HSE06 run on Sc2YAlN4 (space group P4mm, No. 99), in the unit cell of Sc2InAlN4 finished: calculated band gap = 0.9 eV
PBEsol+SOC run on NiFe3O6 (space group Cmmm, No. 65) (remark: not the ground state) finished: calculated band gap = 0.0 eV
PBEsol run on SrB2PtO6 (space group R-3, No. 148) finished: calculated band gap = 2.3 eV
GW (G0W0 from PBE) run on silicon (Si) (space group C2/m, No. 12) finished: calculated band gap = 0.8 eV [observed: Si (adamantine, Fd-3m): band gap 1.12 eV (300 K)]
HSE06 run on Ca4As2ClI (space group R3m, No. 160), R3m site ordering, fraction of unlike pairs = 20% finished: calculated band gap = 2.2 eV
BLYP run on Pt8Cu (space group I4/mmm, No. 139) finished: calculated band gap = 0.0 eV
rev-vdW-DF2 run on Hf2Ti2SnS10 (space group C2/m, No. 12), at 2 GPa (remark: doubtful: the gap is so narrow that the bands may be crossed or inverted) finished: calculated band gap = 0.1 eV
HSE06 run on ordered Ta2.5Nb1.5N3 (space group C2/m, No. 12) finished: calculated band gap = 0.0 eV
r2SCAN run on Zn4TeSSe2 (space group Cm) finished: calculated band gap = 1.4 eV
PBEsol+DMFT run on Nb2RuPt3Si4 (space group P-4m2, No. 115), at 15 GPa finished: calculated band gap = 0.0 eV
r2SCAN run on NbRu2Li (space group Fm-3m) finished: calculated band gap = 0.0 eV
r2SCAN run on H8P2ClF (space group F-43m, No. 216) finished: calculated band gap = 5.2 eV